DFT results

PBEsol ΔSCF on r²SCAN+rVV10 geometries run on bare (110)-oriented molybdenum surface, surface Mo atom (bonded to H and 10 Mo, and to C of the adsorbate; level with the adsorbate-free surface's top heavy atom; one of 3 alike) beside intact adsorbed (2,4-dimethylpentadienyl)(ethylcyclopentadienyl)ruthenium, surface coverage 0.89 nm⁻² (remark: its lab check passed, but had no case like this; partly dissociated, with a bond stretched by over 18%) finished: binding energy E_b of the molybdenum 3d5/2 level with respect to the Fermi energy after calibration to one experimental line = 227.67 eV, XPS chemical shift of Mo 3d5/2 from the substrate component = -0.22 eV
PBEsol ΔSCF on r²SCAN+rVV10 geometries run on α-cristobalite SiO2(101) with 4.9 single silanols per nm², Mo atom (in C8H20MoN3; bonded to 3 N, and to O of the surface) of the adsorbed product of the step O-Mo(NtBu)2(NMe2)* + NH3 → O-Mo(NtBu)2(NH2)* + HNMe2 (earlier: Mo(NtBu)2(NMe2)2 binds at O-H and loses NMe2 as HNMe2), coverage 0.61 per nm² (remark: its lab check passed, but had no case like this; its calibration, in a metal, may not carry over; the product may have lower forms; less sure for a transition metal in a compound) finished: Mo 3d5/2 binding energy (referenced to the vacuum level of the adsorbate-free surface, calibrated to one measured line) = 236.14 eV
RPBE ΔSCF on r²SCAN+rVV10 geometries run on O-terminated TiN(111) (1 ML of O on the sites of the next N layer, with H on one third of the O atoms), Mo atom (bonded to 6 F, and to Ti of the surface) of intact adsorbed MoF6, surface coverage 1.08 nm⁻² (remark: its lab check passed, but had no case like this; an idealized termination; may be in another magnetic state; its calibration, in a metal, may not carry over; a bond of the surface opens; less sure for a transition metal in a compound) finished: binding energy E_b of the molybdenum 3d5/2 level with respect to the Fermi energy after calibration to one experimental line = 229.51 eV
r²SCAN ΔSCF on r²SCAN+rVV10 geometries run on clean GaN(10-10), Mo atom (in ClMoO2; bonded to 2 O and Cl, and to 2 N and Ga of the surface) of the adsorbed product of the step MoO2Cl2 → MoO2Cl* + Cl*, surface coverage 1.01 nm⁻² (remark: its lab check passed, but had no case like this; its calibration, in a metal, may not carry over; the product may have lower forms; less sure, as electrons probably drifted into a level that the hole pulls down; functionals disagree widely; less sure for a transition metal in a compound) finished: Mo 3d5/2 binding energy (referenced to the vacuum level of the adsorbate-free surface, calibrated to one measured line) = 236.68 eV
RPBE ΔSCF on r²SCAN+rVV10 geometries run on bare TiSi2 (001) substrate (C54 phase), Mo atom (bonded to 6 F, and to 2 Si of the surface) of intact adsorbed MoF6, surface coverage 0.64 nm⁻² (remark: its lab check passed, but had no case like this; the thin slab distorts; the surface is metastable, as it has a lower form; partly dissociated, with a bond stretched by over 18%; its calibration, in a metal, may not carry over; at best metastable, as a reacted form is lower; a bond of the surface opens; less sure for a transition metal in a compound) finished: binding energy E_b of the molybdenum 3d5/2 level with respect to the Fermi energy after calibration to one experimental line = 229.09 eV
PBEsol ΔSCF on r²SCAN+rVV10 geometries run on TiO2(001) (anatase, hydroxylated, terminal OH at 4.7 nm⁻²), Mo atom (in ClMoO2; bonded to 2 O and Cl, and to 2 O of the surface) of the adsorbed product of the step O-H* + MoO2Cl2 → O-MoO2Cl* + HCl, surface coverage 0.78 nm⁻² (remark: its lab check passed, but had no case like this; the real surface's full reconstruction is left out; its calibration, in a metal, may not carry over; the product may have lower forms; less sure, as electrons probably drifted into a level that the hole pulls down; functionals disagree widely; less sure for a transition metal in a compound) finished: Mo 3d5/2 binding energy (referenced to the vacuum level of the adsorbate-free surface, calibrated to one measured line) = 237.63 eV
PBEsol ΔSCF on r²SCAN+rVV10 geometries run on bare (0001)-oriented ruthenium surface, Mo atom (in Cl3MoO; bonded to O and 3 Cl, and to 2 Ru of the surface) of the adsorbed product of the step MoOCl4 → MoOCl3* + Cl*, surface coverage 0.99 nm⁻² (remark: its lab check passed, but had no case like this; its calibration, in a metal, may not carry over; the product may have lower forms; less sure for a transition metal in a compound) finished: binding energy E_b of the molybdenum 3d5/2 level with respect to the Fermi energy after calibration to one experimental line = 228.67 eV